DFT results

Sr4Ti4O11 (Pmm2) / r2SCAN+U / net magnetization 0.10 μ_B/atom
CuAu-ordered GaAlAs2 (P-4m2), Al 2p core level, reference: aluminium, in space group 225 / DFT-r2SCAN / core-level binding energy referenced to the VBM 72.75 eV / core-electron binding energy shift (ΔCEBE) 0.05 eV / initial-state contribution to the core-level shift -0.55 eV / BE shift due to core-hole screening 0.60 eV
Fe3Co4Ge2 (iron cobalt germanide) (P-3m1, No. 164) / DFT-r2SCAN / mean vibrational wavenumber of the Fe sublattice 221 cm^-1 / mean vibrational wavenumber of the Co sublattice 212 cm^-1 / mean vibrational wavenumber of the Ge sublattice 189 cm^-1
Ag2CrF5 (silver chromium fluoride) (Immm, No. 71) / r2SCAN+U / volume 13.6 Å^3/atom
SrCaTeSe (R3m), holes / r2SCAN + spin-orbit coupling / S (600 K, doping 1e+18 cm⁻³) 514 μV K⁻¹ / S (600 K, doping 1e+19 cm⁻³) 321 μV K⁻¹ / S (600 K, doping 1e+20 cm⁻³) 159 μV K⁻¹ / S (600 K, doping 1e+21 cm⁻³) 63 μV K⁻¹
sodium iodate (Pnma, No. 62) / DFT-r2SCAN / mean vibrational wavenumber of the Na sublattice 192 cm^-1 / mean vibrational wavenumber of the I sublattice 187 cm^-1 / mean vibrational wavenumber of the O sublattice 405 cm^-1
SrGeV2O8 (C2/c) / DFT-r2SCAN / vib. free energy (50 K) 75 meV per atom / vib. free energy (100 K) 74 meV per atom / vib. free energy (200 K) 65 meV per atom / vib. free energy (298 K) 49 meV per atom / vib. free energy (600 K) -34 meV per atom / vib. free energy (1000 K) -198 meV per atom
Ti3SnO7 (titanium tin oxide) (P21/m, No. 11) / r2SCAN + spin-orbit coupling / undoped Seebeck coefficient at 900 K in the density-of-states scattering model 210 μV K⁻¹